DFT results

Within r2SCAN+rVV10, a lone Ir adatom at a B-type step edge on the Ir(111) surface (remark: this method missed its lab check on metal adatoms; the program warned about an electronic state) is found to have an adsorption energy at the base of the step, with respect to an isolated atom (negative means binding) of -6.666 eV. a single Cu adatom at a B step (with a triangular microfacet), with Si in every second site of its edge, of Cu(111) was studied in r2SCAN+rVV10 (remark: this method missed its lab check on metal adatoms; the added element's arrangement is assumed), where its adsorption energy at the base of the step, with respect to an isolated atom (negative means binding) equals -3.817 eV. Within PBEsol, a single Rh adatom at a B-type step on Rh(111) with 50% Ni in the edge row, at every other site (remark: the same calculation in r2SCAN+rVV10 missed its lab check on metal adatoms; functionals disagree on its spin; the added element's arrangement is assumed) is found to have an adsorption energy at the base of the step, with respect to an isolated atom (negative means binding) of -5.914 eV.